Calculated properties

compound; symmetry; case; functional; remark; result
Al2GaCu5; I4/mmm; -; HSE06; -; computed band gap 0.00 eV
HfGe3Si2N8; R3m; V_N^{0} center (next to 2 Ge and 2 Si), 28-atom cell, from the pure elements; PET-OMat-S (machine-learned potential); -; formation energy 2.59 eV
AlSc2Se; R-3m; -; r²SCAN; -; density of states within about 0.4 eV of the Fermi level 0.388 states/eV per atom
BeRbF3; P212121; V_F^{0} center (site 3 of 3), 40-atom cell; r2SCAN+rVV10; -; "net spin moment of the cell 1 μB; largest spin moment on one atom 0.066 μB"
CoMnSb; Fm-3m; Ga_Sb center (site 1 of 2), 1 in 8; HSE06; -; "density of states within about 0.4 eV of the Fermi level 0.411 states/eV per atom; spin polarisation near the Fermi level -15.70 %; net spin moment of the cell 41.57 μB; largest spin moment on one atom 4.296 μB"
(101)-oriented GaPt3 surface; I4/mcm; 9.0 Å film; TM; doubtful: it includes the strain energy of another functional's geometry; surface energy 2.02 J/m2
Ir2Ba2SO3; Pm; -; LAK; -; density of states within about 0.4 eV of the Fermi level 0.342 states/eV per atom
Pb2AlTaO6; R-3; -; BLYP; -; "computed widest gap near the Fermi level 2.891 eV; computed gap between filled and empty levels 2.891 eV"
La2AgCu3As4; P-4m2; neutral La vacancy, 30-atom cell, from the pure elements; PBEsol; -; formation energy 3.69 eV
Al2Pt3Mg3; P63/mcm; Cd_Al center, 1 in 8; optPBE-vdW; -; density of states within about 0.4 eV of the Fermi level 0.380 states/eV per atom
(100)-oriented Hf2BN surface; Cmcm; 8.3 Å film; PBEsol; -; work function 3.95 eV
Co2Mg2Si; P4/mbm; -; vdW-DF-cx; -; density of states within about 0.4 eV of the Fermi level 0.599 states/eV per atom